First-principles data

Hole transport in cubic K₂PtBr₆ [No. 225] was studied in HSE06 + spin-orbit coupling, where its S (600 K, doping 1e+18 cm⁻³) equals 730 μV/K, its S (600 K, doping 1e+19 cm⁻³) equals 532 μV/K, its S (600 K, doping 1e+20 cm⁻³) equals 335 μV/K and its S (600 K, doping 1e+21 cm⁻³) equals 144 μV/K.
Within r2SCAN + spin-orbit coupling, electrons as charge carriers in Ca₂NH [No. 227] is found to have a S (600 K, doping 1e+18 cm⁻³) of -654 μV/K, a S (600 K, doping 1e+19 cm⁻³) of -456 μV/K, a S (600 K, doping 1e+20 cm⁻³) of -263 μV/K and a S (600 K, doping 1e+21 cm⁻³) of -107 μV/K.
Hole transport in SrSi₂O₅ [No. 64] was studied in r2SCAN + spin-orbit coupling, where its S (600 K, doping 1e+18 cm⁻³) equals 726 μV/K, its S (600 K, doping 1e+19 cm⁻³) equals 527 μV/K, its S (600 K, doping 1e+20 cm⁻³) equals 330 μV/K and its S (600 K, doping 1e+21 cm⁻³) equals 138 μV/K.
Within HSE06 + spin-orbit coupling, hole transport in ordered Mg₀.₅Hg₀.₅Te [No. 115] is found to have a S (600 K, doping 1e+18 cm⁻³) of 579 μV/K, a S (600 K, doping 1e+19 cm⁻³) of 383 μV/K, a S (600 K, doping 1e+20 cm⁻³) of 198 μV/K and a S (600 K, doping 1e+21 cm⁻³) of 71 μV/K.
Within r2SCAN + spin-orbit coupling, electrons as charge carriers in YBi(AsO₄)₂ [No. 119] is found to have a S (600 K, doping 1e+18 cm⁻³) of -625 μV/K, a S (600 K, doping 1e+19 cm⁻³) of -427 μV/K, a S (600 K, doping 1e+20 cm⁻³) of -234 μV/K and a S (600 K, doping 1e+21 cm⁻³) of -78 μV/K.
Within r2SCAN + spin-orbit coupling, hole transport in ordered AlSb₀.₁₂₅As₀.₈₇₅ [No. 216] is found to have a S (600 K, doping 1e+18 cm⁻³) of 578 μV/K, a S (600 K, doping 1e+19 cm⁻³) of 382 μV/K, a S (600 K, doping 1e+20 cm⁻³) of 200 μV/K and a S (600 K, doping 1e+21 cm⁻³) of 78 μV/K.
Within HSE06 + spin-orbit coupling, hole transport in Te₂SO₇ [No. 31] is found to have a S (600 K, doping 1e+18 cm⁻³) of 704 μV/K, a S (600 K, doping 1e+19 cm⁻³) of 506 μV/K, a S (600 K, doping 1e+20 cm⁻³) of 311 μV/K and a S (600 K, doping 1e+21 cm⁻³) of 135 μV/K.
Hole transport in Cu₃VTe₃S [No. 160] was studied in r2SCAN + spin-orbit coupling (remark: The undoped crystal's own electrons and holes change the coefficient by 10 μV/K or more up to 10¹⁸ per cm³ at 600 K and up to 10¹⁹ at 900 K, and the second set's often at heavier doping and lower temperature too. Those values hang on the gap, and on giving electrons and holes the same relaxation time. r2SCAN usually makes a gap too narrow. HSE06 gives these bands a gap of 0.99 eV), where its S (600 K, doping 1e+18 cm⁻³) equals 407 μV/K, its S (600 K, doping 1e+19 cm⁻³) equals 292 μV/K, its S (600 K, doping 1e+20 cm⁻³) equals 137 μV/K and its S (600 K, doping 1e+21 cm⁻³) equals 86 μV/K.
Within HSE06 + spin-orbit coupling, electrons as charge carriers in HgBeTe₂ [No. 8] is found to have a S (600 K, doping 1e+18 cm⁻³) of -567 μV/K, a S (600 K, doping 1e+19 cm⁻³) of -375 μV/K, a S (600 K, doping 1e+20 cm⁻³) of -205 μV/K and a S (600 K, doping 1e+21 cm⁻³) of -72 μV/K.
Hole transport in Ba₂YNbO₆ [No. 87] was studied in r2SCAN + spin-orbit coupling, where its S (600 K, doping 1e+18 cm⁻³) equals 835 μV/K, its S (600 K, doping 1e+19 cm⁻³) equals 637 μV/K, its S (600 K, doping 1e+20 cm⁻³) equals 439 μV/K and its S (600 K, doping 1e+21 cm⁻³) equals 241 μV/K.
Within HSE06 + spin-orbit coupling, hole transport in RbBF₄ [No. 62] (remark: The holes are so heavy that they may hop rather than move in bands, which the calculation assumes) is found to have a S (600 K, doping 1e+18 cm⁻³) of 946 μV/K, a S (600 K, doping 1e+19 cm⁻³) of 747 μV/K, a S (600 K, doping 1e+20 cm⁻³) of 549 μV/K and a S (600 K, doping 1e+21 cm⁻³) of 350 μV/K.
Holes in SrV2F12 [P-4m2] was studied in HSE06 + spin-orbit coupling (remark: The holes are so heavy that they may hop rather than move in bands, which the calculation assumes), where its S (600 K, doping 1e+18 cm⁻³) equals 899 μV/K, its S (600 K, doping 1e+19 cm⁻³) equals 701 μV/K, its S (600 K, doping 1e+20 cm⁻³) equals 503 μV/K and its S (600 K, doping 1e+21 cm⁻³) equals 310 μV/K.
Hole transport in YCuSeS [No. 156] was studied in r2SCAN + spin-orbit coupling, where its S (600 K, doping 1e+18 cm⁻³) equals 625 μV/K, its S (600 K, doping 1e+19 cm⁻³) equals 428 μV/K, its S (600 K, doping 1e+20 cm⁻³) equals 243 μV/K and its S (600 K, doping 1e+21 cm⁻³) equals 107 μV/K.
Within HSE06 + spin-orbit coupling, electrons as charge carriers in sulvanite Cu₃NbSe₄ [No. 215] is found to have a S (600 K, doping 1e+18 cm⁻³) of -691 μV/K, a S (600 K, doping 1e+19 cm⁻³) of -493 μV/K, a S (600 K, doping 1e+20 cm⁻³) of -297 μV/K and a S (600 K, doping 1e+21 cm⁻³) of -118 μV/K.
Electrons as charge carriers in CuIn₂AsS₂ [No. 119] was studied in HSE06 + spin-orbit coupling, where its S (600 K, doping 1e+18 cm⁻³) equals -286 μV/K and its S (600 K, doping 1e+19 cm⁻³) equals -121 μV/K.
Within HSE06 + spin-orbit coupling, hole transport in Cu₂HgSiTe₃Se [No. 8] is found to have a S (600 K, doping 1e+18 cm⁻³) of 490 μV/K, a S (600 K, doping 1e+19 cm⁻³) of 305 μV/K, a S (600 K, doping 1e+20 cm⁻³) of 158 μV/K and a S (600 K, doping 1e+21 cm⁻³) of 72 μV/K.